Relaxed structures from a DFT study of interstitial C near the interface of amorphous Al2O3 on amorphous InGaZnO4

They can include metastable forms and reference structures, such as a clean host or a free molecule. Learned potentials proposed many of the starting structures, and made any amorphous part.

A periodic cell (Al52CGa20In20O158Zn20, charge -1, net moment 1 μB), relaxed in r2SCAN:
271
Lattice="11 0 0 0 11 0 0 0 25.6374" pbc="T T T"
O 7.582 9.483 0.214
O 0.295 9.921 0.223
Ga 8.296 3.759 0.31
In 2.566 3.957 0.485
Zn 6.967 0.26 0.687
Zn 3.563 0.548 0.695
O 5.708 7.182 0.651
Ga 5.692 5.297 1.076
O 8.961 5.339 1.086
In 3.578 7.513 1.085
O 1.391 7.722 1.133
In 9.421 9.095 1.052
O 5.842 3.23 1.161
In 10.945 6.149 1.183
O 3.838 5.388 1.3
O 3.085 2.218 1.63
O 9.09 2.669 1.592
Zn 10.994 2.898 1.643
O 3.353 9.805 1.577
O 0.41 0.973 1.73
Zn 1.475 9.649 1.837
O 0.935 4.481 2.173
O 5.82 0.292 2.332
O 8.794 10.62 2.431
O 9.649 7.551 2.537
Ga 5.799 2.123 2.565
O 6.396 5.546 2.854
Zn 8.448 5.823 2.957
Ga 10.369 0.307 3.077
O 4.297 7.692 3.084
Ga 2.844 2.041 3.426
Zn 8.858 2.886 3.498
O 0.401 9.734 3.485
In 4.282 9.88 3.475
O 1.058 6.728 3.704
O 7.169 2.094 3.8
O 4.595 2.693 3.877
Zn 4.987 4.703 3.98
Ga 1.337 4.883 3.97
Ga 10.738 7.989 3.98
O 2.909 0.366 4.115
In 7.383 10.923 4.113
O 9.379 4.557 4.238
O 1.622 3.015 4.337
Zn 2.878 7.13 4.287
In 6.044 7.319 4.281
O 6.04 9.382 4.434
O 10.102 1.477 4.466
O 3.203 5.197 4.566
O 7.948 6.891 4.978
Zn 1.613 10.214 5.018
O 2.976 8.861 5.112
O 8.777 10.062 5.449
Ga 5.712 2.426 5.489
O 6.184 4.229 5.513
Zn 0.115 2.96 5.634
O 10.672 8.138 5.784
O 6.554 0.875 5.899
O 0.845 4.914 5.894
In 8.295 4.982 5.951
O 5.072 6.843 6.118
In 2.78 4.066 6.395
In 9.774 0.55 6.466
O 4.129 2.338 6.568
In 8.666 8.243 6.577
Zn 0.293 6.536 6.75
O 0.83 10.76 6.71
In 3.893 8.322 6.923
O 9.707 2.649 7
Zn 2.721 0.94 7.1
O 1.479 2.511 7.135
O 4.136 10.434 7.324
Zn 5.662 5.417 7.359
O 9.404 6.309 7.381
O 1.774 7.688 7.574
In 6.342 10.829 7.649
O 7.417 4.446 7.78
O 7.033 8.822 7.787
Ga 0.8 9.277 7.839
O 4.025 4.528 8.011
O 8.414 0.427 8.107
In 8.075 2.566 8.481
Ga 4.424 2.727 8.503
O 6.072 1.861 8.589
O 10.105 9.058 8.593
In 0.232 3.042 8.763
Zn 8.522 5.533 9.009
O 4.216 8.354 9.035
O 3.315 1.212 9.161
Ga 3.873 10.254 9.232
O 5.97 6.112 9.28
O 1.949 9.776 9.298
O 10.884 1.135 9.549
O 9.423 3.825 9.616
Zn 2.315 7.682 9.551
In 6.329 8.153 9.648
O 1.819 3.827 9.841
O 5.686 10.404 9.859
In 9.291 10.917 9.958
Zn 1.568 0.483 10.093
Ga 10.008 7.911 10.104
O 4.635 3.381 10.341
Ga 4.765 5.247 10.348
O 0.544 6.965 10.259
O 8.355 7.048 10.258
Zn 6.09 1.339 10.533
O 8.042 1.545 10.575
O 3.266 6.41 10.711
Ga 2.945 2.872 11.066
In 1.399 5.353 11.322
O 9.75 9.37 11.289
O 2.112 1.356 11.677
In 9.215 2.901 11.667
O 3.41 9.329 11.763
O 0.035 3.799 11.969
O 5.443 5.882 12.042
Zn 7.548 6.262 11.985
Ga 4.265 7.485 11.973
O 5.95 8.433 11.973
O 5.095 1.152 12.16
Zn 5.11 10.253 12.215
O 2.866 4.115 12.393
O 8.099 4.489 12.48
O 10.105 1.227 12.806
Ga 0.942 1.28 13.075
Ga 9.817 8.911 13.08
O 8.328 7.689 13.258
O 0.611 8.327 13.299
Ga 2.349 9.185 13.29
Zn 4.214 4.903 13.444
O 1.093 5.689 13.45
O 3.332 7.405 13.522
Al 0.402 4.119 13.642
Ga 5.749 1.88 13.665
O 7.595 2.105 13.76
Ga 6.714 8.409 13.817
O 5.621 3.688 13.944
O 1.526 10.779 13.93
Al 7.394 3.958 14.011
O 6.273 10.176 14.059
O 1.024 2.632 14.303
Al 0.793 7.014 14.499
O 9.479 9.946 14.545
C 9.791 4.667 14.629
In 9.217 1.079 14.764
O 9.086 3.584 14.997
O 7.28 5.497 14.985
O 3.103 9.263 15.107
O 4.095 5.697 15.346
Al 3.658 7.538 15.343
O 5.723 7.611 15.257
O 5.217 1.371 15.399
O 10.328 7.296 15.415
Al 8.856 6.257 15.65
Al 1.923 10.447 15.681
Al 6.17 10.896 15.675
O 1.978 6.801 15.752
O 3.008 3.422 15.871
Al 5.765 5.726 15.903
Al 9.835 8.922 15.973
Al 1.313 2.552 16.104
Al 2.445 5.087 16.134
O 7.804 0.305 16.242
O 2.168 1.026 16.325
O 8.243 8.071 16.252
O 10.481 1.89 16.429
Al 4.542 2.744 16.408
O 0.62 4.28 16.378
O 0.429 9.682 16.392
O 5.712 4.067 16.756
O 5.572 9.703 16.806
Al 9.724 3.497 16.856
Al 6.61 8.169 16.932
O 8.868 5.132 17.152
O 3.927 7.678 17.293
O 8.014 2.789 17.365
O 6.522 6.361 17.451
Al 7.235 4.358 17.622
O 2.722 10.169 17.687
Al 7.878 1.118 17.817
Al 4.2 9.315 17.836
O 4.26 1.925 17.939
O 2.553 5.238 17.897
O 1.488 2.555 18.13
Al 0.95 9.575 18.101
Al 2.6 1.052 18.161
Al 2.731 6.903 18.36
Al 1.103 4.331 18.534
O 10.245 3.47 18.608
O 1.356 7.945 18.582
O 10.178 9.078 18.619
O 6.455 0.504 18.661
O 6.824 8.512 18.71
O 9.321 0.792 18.786
Al 10.883 1.779 18.777
O 0.862 0.189 18.881
O 0.057 5.744 18.858
Al 7.194 6.781 19.163
Al 9.417 5.048 19.27
Al 10.668 7.425 19.295
O 7.453 4.738 19.351
O 8.919 6.821 19.417
Al 5.094 1.498 19.48
O 4.567 9.328 19.626
Al 9.473 10.284 19.696
Al 6.388 9.952 19.799
O 3.324 0.867 19.906
O 3.451 6.763 19.971
O 1.828 4.272 20.318
O 5.939 6.389 20.369
O 0.435 1.886 20.534
O 5.976 2.788 20.455
O 7.983 10.204 20.548
Al 0.982 0.168 20.767
Al 6.143 4.617 20.785
Al 4.842 7.758 20.761
O 5.554 0.339 20.895
O 2.07 9.732 20.863
O 9.773 4.693 20.984
Al 2.934 5.467 21.04
O 0.119 7.443 21.017
Al 3.762 10.449 20.965
O 10.441 10.355 21.123
Al 1.31 3.027 21.47
O 6.209 8.77 21.462
O 4.362 4.56 21.614
Al 6.586 1.645 21.82
Al 0.072 5.764 21.844
Al 1.669 8.153 21.786
O 3.628 8.267 22.023
O 1.852 6.278 22.179
Al 7.585 9.613 22.161
O 8.253 2.33 22.252
O 7.177 4.848 22.303
Al 8.85 4.179 22.404
O 2.695 2.447 22.484
O 1.016 0.418 22.579
O 0.482 3.997 22.656
O 3.87 10.929 22.777
Al 4.139 3.37 22.909
Al 10.607 10.223 22.907
O 6.981 0.099 23.026
O 9.054 9.071 23.014
O 5.607 2.402 23.125
O 9.799 5.931 23.123
Al 2.481 0.86 23.323
O 0.757 8.823 23.285
O 5.019 6.427 23.591
Al 4.15 7.901 23.645
Al 6.575 5.758 23.709
Al 9.282 7.455 23.78
Al 5.347 10.823 23.762
Al 8.699 1.716 23.873
O 9.993 0.531 24.197
O 9.312 3.537 24.192
O 7.577 7.16 24.192
Al 0.093 3.958 24.337
O 5.367 9.114 24.257
O 4.053 3.482 24.674
O 2.833 8.043 24.77
O 2.163 0.565 24.986
Al 5.71 2.648 25.016
Al 1.05 8.385 25.021
O 6.695 4.604 25.087
O 5.199 0.817 25.233
O 7.501 1.956 25.179
O 0.988 5.172 25.219
O 10.263 7.668 25.245
Al 6.568 8.221 25.21
O 0.58 2.593 25.339
Al 0.451 0.757 25.503

A periodic cell (Al52CGa20In20O158Zn20, charge +2), relaxed in r2SCAN:
271
Lattice="11 0 0 0 11 0 0 0 25.6374" pbc="T T T"
O 7.547 9.483 0.24
O 0.253 9.928 0.236
Ga 8.28 3.747 0.325
In 2.552 3.963 0.521
O 5.659 7.183 0.64
Zn 3.547 0.566 0.725
Zn 6.973 0.262 0.764
In 9.39 9.105 1.049
Ga 5.677 5.306 1.074
O 8.941 5.34 1.067
In 3.552 7.514 1.121
O 5.851 3.253 1.187
In 10.921 6.155 1.161
O 1.375 7.736 1.158
O 3.826 5.385 1.365
O 9.093 2.682 1.625
O 3.095 2.217 1.7
Zn -0.001 2.921 1.681
O 3.29 9.892 1.706
O 0.394 0.985 1.751
Zn 1.419 9.667 1.838
O 0.92 4.53 2.18
O 5.787 0.328 2.416
O 8.71 10.661 2.41
O 9.616 7.556 2.523
Ga 5.74 2.166 2.592
O 6.385 5.606 2.854
Zn 8.418 5.839 2.913
Ga 10.285 0.351 3.052
O 4.286 7.74 3.108
Ga 2.833 2.083 3.492
Zn 8.833 2.946 3.512
O 0.315 9.765 3.463
In 4.216 9.94 3.572
O 7.122 2.188 3.829
O 1.041 6.759 3.757
O 4.576 2.766 3.925
Zn 4.954 4.777 3.949
Ga 1.312 4.92 3.989
Ga 10.691 7.999 3.961
In 7.317 10.982 4.126
O 9.372 4.627 4.231
O 1.536 3.054 4.28
Zn 2.87 7.156 4.306
In 6.036 7.389 4.276
O 2.912 0.508 4.452
O 10.043 1.513 4.454
O 5.967 9.455 4.547
O 3.182 5.22 4.605
O 7.927 6.983 4.988
Zn 1.473 10.179 4.997
O 2.915 8.916 5.095
O 8.726 10.103 5.417
Ga 5.802 2.553 5.48
O 6.196 4.373 5.507
Zn 0.157 2.954 5.635
O 10.651 8.202 5.758
In 8.312 5.088 5.932
O 6.639 1.006 5.953
O 0.862 4.943 5.962
O 5.015 6.903 6.09
In 9.715 0.587 6.422
In 2.816 4.172 6.471
Zn 2.901 0.996 6.608
O 4.242 2.493 6.608
In 8.655 8.316 6.567
Zn 0.308 6.614 6.72
O 0.73 10.816 6.658
In 3.896 8.417 6.891
O 9.788 2.658 7.02
O 1.605 2.495 7.067
Zn 5.693 5.474 7.294
O 4.162 10.539 7.253
O 9.413 6.395 7.361
O 1.777 7.796 7.518
In 6.375 10.918 7.659
O 7.469 4.481 7.759
O 7.036 8.908 7.775
Ga 0.786 9.373 7.803
O 8.436 0.508 8.122
O 4.072 4.605 8.122
In 8.12 2.633 8.506
O 10.068 9.173 8.526
Ga 4.424 2.735 8.565
O 6.111 1.953 8.662
In 0.295 2.991 8.665
Zn 8.585 5.565 8.969
O 4.195 8.47 9.006
Ga 3.879 10.387 9.15
O 5.947 6.223 9.17
O 1.943 9.852 9.248
O 3.381 1.265 9.264
Zn 2.306 7.812 9.5
O 10.923 1.201 9.64
O 9.542 3.889 9.586
In 6.297 8.238 9.614
O 1.872 3.826 9.77
O 5.709 10.47 9.806
In 9.328 10.979 9.943
O 0.468 7.042 10.016
Ga 9.933 7.983 9.976
Zn 1.625 0.535 10.096
Ga 4.651 5.314 10.09
O 8.315 7.1 10.171
O 4.571 3.461 10.417
Zn 6.145 1.359 10.56
O 8.108 1.601 10.6
O 3.17 6.431 10.626
In 1.208 5.398 10.998
Ga 2.918 2.892 11.109
O 9.744 9.395 11.222
In 9.365 2.912 11.64
O 2.184 1.323 11.729
Zn 7.504 6.258 11.845
O 3.346 9.34 11.794
O 0.243 3.606 11.89
O 5.414 5.93 11.861
Ga 4.219 7.512 11.874
O 5.88 8.504 11.897
O 5.267 1.214 12.243
Zn 4.998 10.329 12.267
O 8.225 4.54 12.361
O 2.78 4.044 12.588
O 10.114 1.153 12.824
O 0.918 5.789 13.009
Ga 9.758 8.87 12.985
Ga 0.947 1.167 13.071
O 8.258 7.706 13.124
Zn 4.351 4.931 13.239
Ga 2.295 9.107 13.31
Al 1.089 4.047 13.355
O 0.531 8.316 13.36
O 3.377 7.333 13.468
Ga 5.913 2.009 13.723
Ga 6.665 8.424 13.706
O 5.81 3.84 13.869
Al 7.622 4.077 13.927
O 7.774 2.264 13.971
O 6.218 10.17 14.046
O 1.509 10.698 13.984
O 1.183 2.519 14.285
Al 0.683 6.837 14.342
O 9.442 9.83 14.51
In 9.229 0.928 14.765
O 9.56 3.961 14.99
C 10.805 4.283 14.961
O 7.485 5.481 15.032
O 3.072 9.15 15.111
O 5.817 7.57 15.217
O 4.201 5.67 15.322
Al 3.654 7.462 15.275
O 5.257 1.417 15.391
O 10.227 7.04 15.363
O 1.945 6.561 15.529
Al 1.922 10.337 15.729
Al 6.114 10.868 15.665
Al 5.873 5.681 15.834
O 2.978 3.385 15.916
Al 9.892 8.798 15.876
Al 8.71 6.345 16.03
Al 1.327 2.413 16.091
Al 2.708 5.086 16.149
O 7.763 0.214 16.229
O 0.347 4.188 16.179
O 10.445 1.824 16.33
O 2.189 0.93 16.357
O 8.315 8.09 16.399
O 0.413 9.553 16.411
Al 4.533 2.693 16.459
O 5.693 4.05 16.757
O 5.506 9.655 16.785
Al 9.619 3.361 16.893
Al 6.609 8.187 16.929
O 8.851 5.031 17.247
O 7.956 2.699 17.307
O 3.859 7.574 17.266
O 6.616 6.342 17.389
Al 7.186 4.255 17.686
O 2.681 10.067 17.694
Al 7.838 1.015 17.809
Al 4.163 9.216 17.845
O 2.458 5.186 17.877
O 4.22 1.885 17.976
O 1.425 2.554 18.059
Al 2.57 0.97 18.198
Al 0.913 9.504 18.152
Al 2.708 6.837 18.418
O 10.189 3.379 18.62
O 1.32 7.85 18.575
O 6.411 0.447 18.662
Al 1.142 4.258 18.736
O 6.783 8.473 18.708
O 10.199 9.032 18.728
O 9.301 0.732 18.768
Al 10.852 1.724 18.834
O 0.861 0.17 18.87
O 0.05 5.643 18.909
Al 7.177 6.755 19.172
Al 9.389 4.969 19.308
Al 10.654 7.356 19.339
O 7.422 4.66 19.382
O 8.906 6.753 19.388
Al 5.058 1.434 19.522
O 4.532 9.253 19.63
Al 9.446 10.246 19.738
Al 6.35 9.902 19.826
O 3.285 0.792 19.93
O 3.433 6.688 20.007
O 5.914 6.336 20.348
O 1.884 4.198 20.393
O 0.464 1.874 20.536
O 5.938 2.733 20.481
O 7.949 10.171 20.562
Al 0.982 0.141 20.79
Al 6.115 4.568 20.822
Al 4.834 7.707 20.792
O 5.521 0.275 20.911
O 2.017 9.675 20.852
O 9.755 4.65 21.021
Al 3.73 10.358 21.01
Al 2.941 5.436 21.139
O 0.089 7.389 21.053
O 10.412 10.392 21.155
O 6.203 8.716 21.463
Al 1.313 2.967 21.557
O 4.367 4.524 21.673
Al 1.628 8.127 21.818
Al 6.567 1.601 21.85
Al 0.047 5.731 21.904
O 3.61 8.282 22.024
O 1.834 6.263 22.225
Al 7.56 9.583 22.185
O 8.225 2.311 22.276
O 7.151 4.833 22.321
Al 8.814 4.152 22.44
O 2.699 2.415 22.545
O 1.02 0.414 22.591
O 0.48 3.983 22.688
O 3.856 10.894 22.811
Al 10.586 10.226 22.933
O 6.964 0.078 23.04
Al 4.138 3.335 22.966
O 9.041 9.059 23.03
O 5.59 2.349 23.166
O 9.77 5.905 23.161
O 0.742 8.825 23.301
Al 2.477 0.824 23.366
O 4.994 6.444 23.554
Al 6.545 5.761 23.716
Al 4.132 7.924 23.661
Al 9.259 7.442 23.8
Al 5.337 10.833 23.803
Al 8.681 1.704 23.899
O 9.989 0.535 24.214
O 9.302 3.515 24.213
O 7.551 7.16 24.206
O 5.357 9.12 24.266
Al 0.078 3.955 24.369
O 4.051 3.472 24.725
O 2.827 8.074 24.805
O 2.144 0.545 25.026
Al 1.034 8.395 25.039
Al 5.708 2.639 25.055
O 6.67 4.604 25.092
O 7.494 1.95 25.218
O 0.988 5.179 25.222
Al 6.545 8.223 25.221
O 5.196 0.808 25.293
O 10.251 7.669 25.257
O 0.588 2.602 25.374
Al 0.431 0.769 25.528

A periodic cell (Al52CGa20In20O158Zn20), relaxed in r2SCAN:
271
Lattice="11 0 0 0 11 0 0 0 25.6374" pbc="T T T"
O 7.562 9.47 0.212
O 0.286 9.912 0.191
Ga 8.294 3.733 0.306
In 2.557 3.956 0.491
O 5.683 7.17 0.643
Zn 3.578 0.555 0.724
Zn 7.009 0.256 0.76
In 9.408 9.1 1.033
Ga 5.686 5.288 1.065
O 8.941 5.329 1.051
In 3.567 7.506 1.119
O 1.386 7.72 1.139
O 5.839 3.239 1.157
In 10.923 6.143 1.152
O 3.833 5.378 1.324
O 9.105 2.671 1.603
O 0.396 0.969 1.719
O 3.105 2.213 1.678
Zn 0.012 2.909 1.662
O 3.3 9.873 1.685
Zn 1.425 9.652 1.821
O 0.933 4.526 2.145
O 5.789 0.321 2.382
O 8.714 10.665 2.367
O 9.62 7.547 2.508
Ga 5.735 2.158 2.569
O 6.391 5.579 2.839
Zn 8.419 5.832 2.912
Ga 10.291 0.343 3.033
O 4.281 7.726 3.111
O 0.317 9.754 3.441
Ga 2.835 2.084 3.47
Zn 8.837 2.942 3.496
In 4.205 9.925 3.566
O 1.054 6.761 3.733
O 7.122 2.185 3.796
O 4.579 2.76 3.907
Zn 4.975 4.771 3.963
Ga 1.316 4.919 3.963
Ga 10.687 7.984 3.955
In 7.32 10.969 4.102
O 1.513 3.045 4.223
O 9.39 4.618 4.215
Zn 2.878 7.151 4.337
In 6.04 7.382 4.291
O 2.894 0.498 4.424
O 10.035 1.503 4.431
O 5.962 9.451 4.526
O 3.187 5.209 4.576
O 7.94 6.969 4.982
Zn 1.445 10.146 5.013
O 2.922 8.919 5.119
O 8.732 10.078 5.383
Ga 5.825 2.548 5.459
O 6.22 4.365 5.514
Zn 0.142 2.954 5.59
O 10.675 8.201 5.752
O 6.64 0.986 5.917
O 0.865 4.944 5.932
In 8.336 5.073 5.941
O 5.003 6.906 6.102
In 9.687 0.575 6.412
Zn 2.91 1 6.507
In 2.815 4.19 6.458
O 4.248 2.498 6.575
In 8.661 8.309 6.574
Zn 0.334 6.617 6.727
O 0.703 10.811 6.664
In 3.908 8.44 6.927
O 1.614 2.47 7.001
O 9.773 2.668 6.992
Zn 5.706 5.507 7.328
O 4.14 10.603 7.293
O 9.441 6.392 7.354
O 1.784 7.802 7.572
O 6.999 8.927 7.748
In 6.38 10.943 7.66
O 7.479 4.513 7.799
Ga 0.775 9.375 7.821
O 8.444 0.518 8.142
O 4.067 4.622 8.1
In 8.13 2.653 8.521
Ga 4.469 2.78 8.5
O 6.116 1.938 8.605
In 0.297 2.912 8.593
O 10.084 9.149 8.581
Zn 8.626 5.604 8.982
O 4.202 8.529 9.038
O 5.975 6.269 9.209
Ga 3.857 10.465 9.176
O 1.949 9.923 9.254
O 3.392 1.383 9.41
O 9.627 3.93 9.584
Zn 2.35 7.877 9.562
In 6.326 8.302 9.633
O 10.811 1.271 9.796
O 1.848 3.682 9.77
O 5.639 10.535 9.914
In 9.217 10.965 10.044
Ga 10.006 8.013 10.073
Zn 1.479 0.482 10.191
Ga 4.765 5.327 10.194
O 0.573 7.097 10.192
O 8.38 7.125 10.213
O 4.705 3.471 10.373
Zn 6.116 1.467 10.574
O 8.062 1.716 10.609
O 3.225 6.423 10.64
In 1.35 5.338 10.871
Ga 3.061 2.717 10.957
O 9.921 9.396 11.357
In 9.436 3.019 11.564
O 2.06 1.363 11.768
Zn 7.516 6.338 11.85
O 3.265 9.259 11.84
O 5.43 5.964 11.939
Ga 4.222 7.524 11.934
O 5.851 8.541 11.974
O 0.144 4.168 12.144
O 5.107 1.242 12.22
Zn 4.957 10.337 12.151
O 2.835 4.083 12.34
O 8.079 4.526 12.277
O 10.056 1.312 12.8
Ga 0.864 1.066 13.12
Ga 9.82 8.75 13.089
O 8.234 7.709 13.196
Al 1.409 3.886 13.342
Zn 4.188 5.108 13.352
Ga 2.224 8.951 13.353
O 3.334 7.221 13.522
O 0.543 7.948 13.465
Ga 5.765 1.981 13.727
O 5.562 3.817 13.819
Al 7.305 4.11 13.783
Ga 6.652 8.486 13.758
C 9.993 5.126 13.902
O 7.627 2.342 13.984
O 1.341 10.539 13.954
O 6.253 10.247 14.06
O 1.169 2.465 14.253
O 1.429 5.235 14.399
O 9.706 4.184 14.497
O 9.509 9.857 14.52
In 9.124 0.986 14.714
Al 0.69 6.786 14.826
O 7.373 5.462 14.968
O 3.104 9.202 15.069
O 5.718 7.598 15.222
O 5.219 1.43 15.422
O 4.087 5.674 15.387
Al 3.672 7.503 15.381
O 10.158 7.103 15.671
Al 1.887 10.333 15.711
Al 6.121 10.916 15.682
O 2.968 3.36 15.887
Al 5.776 5.648 15.856
Al 2.381 5.056 16.041
O 1.994 6.935 16.007
Al 9.8 8.891 15.997
O 10.396 1.915 16.148
Al 1.284 2.471 16.084
Al 8.513 6.422 16.106
O 7.784 0.212 16.229
O 2.103 0.93 16.337
O 8.15 8.223 16.315
O 0.394 9.582 16.437
Al 4.489 2.728 16.474
O 0.571 4.131 16.613
O 5.714 4.037 16.765
O 5.483 9.744 16.804
Al 9.841 3.434 16.915
Al 6.471 8.214 16.921
O 8.868 4.965 17.082
O 8.051 2.66 17.266
O 6.731 6.354 17.296
O 4.065 7.64 17.329
Al 7.263 4.163 17.617
O 2.67 10.077 17.686
Al 7.893 1.015 17.808
O 2.587 5.158 17.844
Al 4.174 9.293 17.892
O 4.219 1.86 17.969
Al 2.553 0.962 18.197
O 1.427 2.419 18.194
Al 0.92 9.487 18.156
Al 2.74 6.838 18.268
Al 1.153 4.253 18.488
O 1.359 7.858 18.617
O 6.457 0.452 18.669
O 10.146 3.327 18.692
O 6.747 8.448 18.7
O 10.173 8.985 18.667
O 9.342 0.698 18.773
O 0.056 5.618 18.892
O 0.841 0.099 18.957
Al 10.875 1.712 18.961
Al 7.191 6.728 19.124
O 7.445 4.648 19.31
Al 9.419 4.932 19.327
O 8.919 6.718 19.313
Al 10.684 7.318 19.299
Al 5.074 1.424 19.504
O 4.55 9.29 19.653
Al 9.485 10.204 19.73
Al 6.375 9.896 19.826
O 3.313 0.771 19.928
O 3.458 6.707 19.917
O 1.871 4.181 20.287
O 5.938 6.318 20.309
O 5.959 2.73 20.455
O 7.981 10.128 20.549
O 0.438 1.812 20.654
Al 4.836 7.689 20.742
Al 0.988 0.085 20.841
Al 6.121 4.556 20.779
O 5.557 0.281 20.911
O 2.054 9.65 20.882
O 9.745 4.646 21.034
Al 2.936 5.42 20.991
O 0.067 7.376 21.031
Al 3.751 10.358 21.015
O 10.424 10.317 21.173
Al 1.35 2.998 21.493
O 6.215 8.696 21.451
O 4.359 4.521 21.606
Al 6.572 1.597 21.834
Al 1.645 8.083 21.785
Al 0.063 5.715 21.876
O 3.637 8.226 22.011
O 1.857 6.233 22.133
Al 7.574 9.56 22.176
O 8.231 2.292 22.259
O 7.155 4.818 22.291
Al 8.81 4.126 22.434
O 2.709 2.393 22.502
O 1.044 0.312 22.644
O 0.523 3.987 22.658
O 3.88 10.881 22.807
Al 4.136 3.346 22.922
O 6.982 0.062 23.033
O 9.04 9.03 23.041
Al 10.597 10.165 22.953
O 5.599 2.366 23.135
O 9.803 5.883 23.166
O 0.738 8.737 23.287
Al 2.499 0.818 23.359
O 5.001 6.392 23.578
Al 4.15 7.878 23.645
Al 6.559 5.732 23.701
Al 9.277 7.413 23.799
Al 5.359 10.799 23.798
Al 8.688 1.677 23.88
O 9.988 0.51 24.206
O 9.315 3.495 24.182
O 7.566 7.128 24.194
O 5.375 9.083 24.245
Al 0.091 3.959 24.331
O 4.048 3.462 24.686
O 2.849 8.051 24.791
O 2.178 0.57 25.026
Al 5.711 2.632 25.024
Al 1.055 8.358 25.026
O 6.688 4.574 25.068
O 7.504 1.939 25.196
O 0.993 5.181 25.195
Al 6.565 8.198 25.212
O 5.211 0.797 25.264
O 0.59 2.6 25.342
O 10.254 7.654 25.259
Al 0.452 0.761 25.5
